| Formula | Symmetry | Method | Reflectance trough wavelength [nm] | Reflectance at the local minimum of the reflection spectrum [%] |
|---|---|---|---|---|
| CsCl-type CoSi | Pm-3m | r2SCAN | 520 | 45 |
| Ag12GaSn3 | P4/mmm, no. 123 | r2SCAN | 480 | 55 |
| La2Ru | Pnma, no. 62 | r2SCAN | 580 | 52 |
| Mg6RhIn2 | P-62m | r2SCAN | 490 | 67 |
| La4SiPSe2 | P2/m, no. 10 | r2SCAN+rVV10 | 600 | 25 |
| LaY3B24 | Cmmm, no. 65 | r2SCAN | 620 | 6 |
| Ti2NiCu3 | Fddd, no. 70 | r2SCAN | 620 | 52 |
| Li6Sr3Pb5 | Immm, no. 71 | r2SCAN | 710 | 44 |
| ScTi2Ru3 | P4/mmm, no. 123 | r2SCAN | 520 | 54 |
| Ca2Sc2CBi2 | I4/mmm, no. 139 | r2SCAN | 430 | 37 |
| Mg3Ni20B6 | Fm-3m, no. 225 | r2SCAN | 400 | 45 |
| Ba2Pt6ZnSi | R-3m, no. 166 | r2SCAN | 720 | 49 |
| Ta2VMn | P4/mmm, no. 123 | r2SCAN | 620 | 52 |
| Zr5In3 | Cmmm | r2SCAN | 620 | 51 |
| CaCoRhSi2 | I-4m2, no. 119 | r2SCAN | 440 | 41 |
| Rh3Pt | C2/m | r2SCAN | 410 | 75 |
| Sc2ZrIr9 | P4/mmm, no. 123 | r2SCAN | 450 | 46 |
| La4RuZn | C2/c, no. 15 | r2SCAN | 410 | 45 |
| LaMgPtAu | R3m, no. 160 | r2SCAN | 470 | 32 |
| Y2NiIr3 | R-3m, no. 166 | r2SCAN | 570 | 56 |
| YPt2CuSi2 | P-3m1, no. 164 | r2SCAN | 430 | 32 |
| Sc6PdPt5 | Cmmm | r2SCAN | 440 | 15 |
| Hf3Zr2Ge3 | P63/mcm, no. 193 | r2SCAN | 720 | 49 |
| La4InAl3 | R-3m, no. 166 | r2SCAN | 600 | 55 |
| BaMgPtGa2 | Imm2, no. 44 | r2SCAN | 420 | 44 |
| LaHfTiIr2 | I-4m2, no. 119 | r2SCAN | 460 | 43 |
| Ti3GaH | Pm-3m, no. 221 | r2SCAN | 440 | 46 |
| MgPd3Al2 | P4/mmm, no. 123 | r2SCAN | 420 | 29 |
| BaZn2Sn2 | I4/mmm, no. 139 | r2SCAN | 450 | 55 |
| Mg3WIr4 | P4/mmm, no. 123 | r2SCAN | 610 | 50 |
| CaPtSi | P213 | r2SCAN | 400 | 47 |
| Sr2Cu4InGe3 | P-4m2 | r2SCAN | 450 | 31 |